With DFT-r2SCAN, we obtain for YIrAgAl₅ (space group C2/m) (uniaxially strained by +1% along [010]) a unit-cell edge length a of 8.436 Å, a length of lattice vector b of 9.782 Å, a c-axis lattice parameter of 8.032 Å, a density of 5.970 g cm⁻³, an average nearest-neighbor distance of 2.576 Å and a shortest Ag–X distance (X in the first shell) of 2.539 Å.
With DFT-r2SCAN, we obtain for Mg₂Cd₃Se₃Te₂ (space group R3m) a unit-cell edge length a of 4.418 Å, a c-axis lattice parameter of 53.94 Å, a density of 4.797 g cm⁻³ and an average nearest-neighbor distance of 2.658 Å.
Calculations on Sc₂Nb₂Fe₂SiGe₃ (space group Cm) (-0.75% (100) biaxial strain) with DFT-r2SCAN yield a unit-cell edge length a of 9.976 Å, a length of lattice vector b of 3.784 Å, a c-axis lattice parameter of 9.352 Å, a density of 6.716 g cm⁻³, an average nearest-neighbor distance of 2.440 Å and a shortest Si–X distance (X in the first shell) of 2.230 Å.
With r2SCAN+D3(BJ), we obtain for PdNb₂S₆ (space group C2/m) (uniaxially strained by -1% along [010]) a unit-cell edge length a of 11.83 Å, a length of lattice vector b of 3.243 Å, a c-axis lattice parameter of 9.958 Å, a density of 4.669 g cm⁻³, an average nearest-neighbor distance of 2.398 Å and a shortest Pd–X distance (X in the first shell) of 2.330 Å.
Calculations on Ta₅WCo₄ (space group P4/mmm) with DFT-r2SCAN yield a unit-cell edge length a of 3.180 Å, a c-axis lattice parameter of 14.41 Å, a density of 15.10 g cm⁻³ and an average nearest-neighbor distance of 2.660 Å.
With DFT-r2SCAN, we obtain for Ni₅InP (space group P4/mmm) a unit-cell edge length a of 3.652 Å, a c-axis lattice parameter of 6.368 Å, a density of 8.588 g cm⁻³ and an average nearest-neighbor distance of 2.327 Å.
Calculations on Ca₂Rh₃Zn (space group R3̄m) with DFT-r2SCAN yield a unit-cell edge length a of 5.439 Å, a c-axis lattice parameter of 12.44 Å, a density of 7.100 g cm⁻³, an average nearest-neighbor distance of 2.743 Å, a shortest Zn–X distance (X in the first shell) of 2.601 Å and a distance from zinc to the furthest atom in its first coordination sphere of 2.601 Å.
With DFT-r2SCAN, we obtain for Zr4NbCN4 (space group R3m) (+1.2% biaxial strain in the (0001) plane) a unit-cell edge length a of 3.282 Å, a c-axis lattice parameter of 39.14 Å, a density of 7.177 g cm⁻³, an average nearest-neighbor distance of 2.287 Å, a shortest Zr–X distance (X in the first shell) of 2.276 Å and a distance from zirconium to the furthest atom in its first coordination sphere of 2.343 Å.
Calculations on Al₆Se₅S (space group P3m1) (under 1 GPa) with HSE06+D3 yield a unit-cell edge length a of 3.682 Å, a c-axis lattice parameter of 24.23 Å, a density of 3.436 g cm⁻³, an average nearest-neighbor distance of 2.408 Å, a shortest Al–X distance (X in the first shell) of 2.339 Å and a distance from aluminum to the furthest atom in its first coordination sphere of 2.564 Å.
Calculations on Pb₂SnHgSe₄ (space group P2/m) with DFT-r2SCAN yield a unit-cell edge length a of 7.381 Å, a length of lattice vector b of 4.263 Å, a c-axis lattice parameter of 7.410 Å, a density of 7.952 g cm⁻³, an average nearest-neighbor distance of 2.979 Å and a conventional-cell β of 109.9 degrees.
Calculations on Hf2Pt3Cu3 (space group Pmmm) (at 3 GPa) with DFT-r2SCAN yield a unit-cell edge length a of 3.944 Å, a length of lattice vector b of 3.993 Å, a c-axis lattice parameter of 7.620 Å, a density of 15.67 g cm⁻³, an average nearest-neighbor distance of 2.736 Å and a shortest Pt–X distance (X in the first shell) of 2.737 Å.
Calculations on BaMgAg₂V₂O₈ (space group P3̄) (uniaxially strained by -0.8% along [0001]) with DFT-HSE06 yield a unit-cell edge length a of 5.531 Å, a c-axis lattice parameter of 7.205 Å, a density of 5.284 g cm⁻³, an average nearest-neighbor distance of 1.904 Å, a shortest Ag–X distance (X in the first shell) of 2.366 Å and a distance from silver to the furthest atom in its first coordination sphere of 2.419 Å.